Compound  Symmetry  Case  Method  Result
ZnGa4As4S  #160  -  HSE06 with spin-orbit coupling where it matters, at 300 K  conduction-band DOS effective mass from HSE06 0.08 m0
Zr2Te3  #12  (0 1 0) surface  r2SCAN  surface energy 0.34 J m-2